{"formula": "second transition state in the aqueous cleavage of the Y-O bond of YF2(H2O)-OY(OH)2(H2O) (a cluster model of Y2O3) by H2O2 (keeping its O-O bond)", "case": "3 further explicit waters, etchant at 1 mol/L, a path on which the metal first binds the new group; at this point: H transfer", "xc": "ωB97M-V/SMD//B3LYP-D4", "Y-O Wiberg bond order (bond to the leaving group)": 0.41, "intrinsic atomic orbital charge on the central Y [e]": 1.47, "intrinsic atomic orbital charge on the leaving O [e]": -0.85}
{"formula": "the second transition state in the aqueous cleavage of the Y-O bond of Y(OH)2(H2O)-OSi(OH)3 (a cluster model of a silicate of Y) by H3PO4", "case": "3 further explicit waters, etchant at 1 mol/L, a path on which the metal first binds the new group; at this point: Y-O forms", "xc": "ωB97M-V/SMD//B3LYP-D4", "Y-O Wiberg bond order (bond to the leaving group)": 0.62, "intrinsic atomic orbital charge on the central Y [e]": 1.49, "intrinsic atomic orbital charge on the leaving O [e]": -1.01, "Y-O Wiberg bond order (forming bond)": 0.10}